Calculated properties

rhombohedral ScSbIn2O6 (R3) by HSE06 -> calculated E_gap 2.42 eV
tetragonal CuBa4O5 (I4/m) by r2SCAN -> ρ_calc 6.175 g/cm³, mean nearest-neighbor separation 2.359 Å, a 8.187 Å, unit-cell parameter c 5.560 Å, mean bond length between the Ba site and its 6 nearest neighbours 2.737 Å
tetragonal Sc2ZnGeN4 (I-42m) by r2SCAN -> effective mass of electrons 0.31 m0
orthorhombic SnLaO2Br (Fmm2) by PBEsol -> ρ_calc 6.402 g/cm³, mean nearest-neighbor separation 2.473 Å, a 5.656 Å, lattice constant b 17.05 Å, unit-cell parameter c 11.93 Å
Ag2SnCl6 (R-3), -3% biaxial strain in the (0001) plane, other dimensions held by r2SCAN+D3(BJ) (remark: doubtful) -> orientationally averaged effective hole mass (harmonic average) 1.804 m0
tetragonal TaAlSr2O6 (P4/mmm), P4/mmm atomic arrangement with 33% mixed pairs by PBEsol -> median optical excitation energy 8.428 eV, total-energy difference E − E(ordered Fm-3m) 55.15 meV atom⁻¹
monoclinic Al2W3Ti2Ta (C2) by PBEsol -> enthalpy of formation -0.12 eV/atom
trigonal Pt2RhIr3 (P3m1) by rMS-RPBEl -> DOS near E_F (about ±0.2 eV) 1.555 states/eV per atom
monoclinic VRbOBr4 (C2) by r2SCAN+D3(BJ) (remark: doubtful: two programs disagree under rev-vdW-DF2) -> mean atomic volume 27.8 A^3/atom
monoclinic MnN2Se2 (C2/m), UUD spin structure by rMS-RPBEl -> magnetic moment 0.19 μ_B/atom
tetragonal Mg2Ca6CN (P4/mmm), under 1 GPa pressure by HSE06 -> calculated E_gap 0.00 eV
MoSnS4, 2D form by HSE06 -> calculated E_gap 0.19 eV